First-principles data

Task: estimate the PBEsol on r²SCAN geometries result for an N vacancy (4.3 Å into the electrode from the electrode's outer plane; nearest its centre are Ti at 2.2 Å, Ti at 2.2 Å and Ti at 2.2 Å) in a stack of TiN(001)/amorphous HfO$_2$/TiN(001) with an excess of 5.2 O atoms nm⁻² (remark: atoms' shifts narrowly missed their lab check; one small model of the interface; the stack has a lower, rebuilt form; includes a wider rearrangement of the stack).
Answer: initial-state Ti 2p binding-energy shift caused by the defect (one atom 2.2 Å from the defect's centre, the 4th highest in value of 4 sorts there) -0.38 eV, initial-state Ti 2p binding-energy shift caused by the defect (mean over 2 atoms 2.2 Å from the defect's centre, the 3rd highest in value of 4 sorts there) -0.26 eV, initial-state Ti 2p binding-energy shift caused by the defect (one atom 2.2 Å from the defect's centre, the 2nd highest in value of 4 sorts there) -0.22 eV, initial-state Ti 2p binding-energy shift caused by the defect (one atom 2.2 Å from the defect's centre, the highest in value of 4 sorts there) -0.14 eV, initial-state N 1s binding-energy shift caused by the defect (mean over 2 atoms 3.0 Å from the defect's centre, the 6th highest in value of 6 sorts there) -0.52 eV and initial-state N 1s binding-energy shift caused by the defect (one atom 3.0 Å from the defect's centre, the 5th highest in value of 6 sorts there) -0.31 eV